## Ar at the bcc Mo Σ5 (310)[001] symmetric tilt GB, preferred segregation site, areal solute density 1/0.78 nm⁻²
DFT-r2SCAN results
d$_{min}$(Ar-Mo) at the Ar solute: 2.63 angstrom
q$_{Bader}$ of the Ar solute: -0.25 e
V$_{Voronoi}$ of the Ar solute: 18.7 Å³

## GaN, Sc on the Ga site neighboring P on the N site, M$_{tot}$ = 1 μ_B at q = +1, M$_{tot}$ = 0 μ_B at q = 0
DD-r2SCAN results
remark: the pair isn't bound at some charges; such values missed their lab check
effective phonon energy at charge +1, +1/0 configuration coordinate: 34 meV
E$_{rel}$ (q = 0, from the q = +1 geometry): 0.59 eV
Huang–Rhys factor in charge state 0, starting from the geometry of charge state +1: 13
effective phonon energy at charge 0, +1/0 configuration coordinate: 39 meV
PL FWHM (0 K, electron capture, initial charge +1): 0.42 eV

## GaAs, Ga-on-As antisite defect neighboring B on the Ga site, charge -1, spin 1/2, about Cs symmetry, nucleus: As with 4 Ga at 2.45 to 2.51 Å, 3.95 Å from the atom with the most spin, mean of 2 alike
DD-PBE0 on HSE06 geometries results
remark: the isotropic part lacks core polarization
A$_{iso}$(⁷⁵As): 88.8 MHz
⁷⁵As anisotropic hyperfine constant b (A∥ = a + 2b): 26.5 MHz

## bixbyite-structure In$_{2}$O$_{3}$(111) fluorinated to 3.4 F per nm², reaction In(OCH3)2* + F* → In vacancy + InF(OCH3)2(g) at a top In atom (originally bonded to 3 O and 3 F), 1.78 nm² surface cell
ωB97M-V//r2SCAN+rVV10 results
remark: not checked against measurements
energy change on desorption of the etch product: 7.19 eV

## amorphous phase of Na$_{2}$Si$_{2}$O$_{5}$, reaction Na-O + H2 → Na-H + H-O of one molecule with one Na-O bond, at the bond giving the lowest saddle point located
r2SCAN+rVV10 results
remark: barely checked against measurements; a learned potential made the glass; probably about 0.2 eV too low, to judge by coupled cluster on molecules; the search is unsure in glasses with a metal; the attacked bond doesn't fully break
barrier to reaction from the molecule's energetically most favourable state beside the bond: 1.04 eV

## Zr–O bond cleavage in Zr(OH)$_{3}$-OZr(OH)$_{3}$ (a cluster model of ZrO$_{2}$) by HF in aqueous solution, 6 additional explicit waters, etchant concentration 1 mol/L, via initial coordination of the entering group to the metal
ωB97M-V/SMD//B3LYP-D4 results
remark: this method missed its lab check; the vibrations don't confirm a saddle; the metal has fewer neighbors than in many solids, so may react far more easily than its film; the metal may hold too few waters; ωB97M-V's barriers on metals are below measured ones; forms with a further bridge, which can be much lower, were left out
Δ‡G at 25 °C (greatest increase from the reactants or any preceding local minimum): 46.4 kJ mol⁻¹
log10 of the Eyring rate constant per bond (s⁻¹) at 25 °C and 1 M etchant: 4.7

## monoclinic ZrO$_{2}$ (P2$_{1}$/c, #14), H in an interstitial position neighboring Nb on the Zr site, charge +1, spin 1/2, about C1 symmetry, nucleus: Zr with 7 O at 2.05 to 2.28 Å, 3.43 Å from the atom with the most spin
DFT-HSE06 results
∫(ρ↑ − ρ↓) dV over the atom's Voronoi cell: 0.005 electrons
s-orbital spin population in the atom's PAW sphere: 0.001 electrons
d-projected spin magnetization within the atom's PAW sphere: 0.003 electrons

## rock salt GaN with Li on 16.7% of the cation sites and Nb on 16.7% of the cation sites, stress-free, one quasi-random Ga32Li8Nb8N48 cell
r2SCAN+rVV10 results
remark: not checked against measurements
lattice parameter a: 4.268 angstrom